{"formula": "first intermediate species in the mechanism by which HF₂⁻ splits the Ga–O linkage of Ga(OH)₂(H₂O)–OGa(OH)₂(H₂O) (a molecular cluster model of Ga₂O₃) in water", "case": "3 further explicit waters, etchant at 1 mol/L, a path on which the metal first binds the new group; at this point: with the bond whole and a new group other than water on the metal", "xc": "B3LYP-D4/C-PCM", "angle of the new bond relative to the bond to the leaving group [°]": 117}
{"formula": "first intermediate in the aqueous cleavage of the Sn-O bond of Sn(OH)3-OZn(OH)(H2O)2 (a cluster model of an oxide of In, Ga, Zn or Sn, such as IGZO or ITO) by HF with H3O⁺", "case": "3 further explicit waters, etchant at 1 mol/L, its parts already together, a path on which the metal first binds the new group; at this point: with the bond whole and a new group other than water on the metal", "xc": "B3LYP-D4/C-PCM", "angle of the new bond relative to the bond to the leaving group [°]": 89}